* ZrTi2PdNi3P4 [Pm], +3% biaxial strain in the (001) plane: r2SCAN density of states within about 0.4 eV of the Fermi energy 0.420 states/eV per atom, total energy per atom referenced to zero strain 20.17 meV atom⁻¹, half-trace of the in-plane stress tensor (compression negative) 7.434 GPa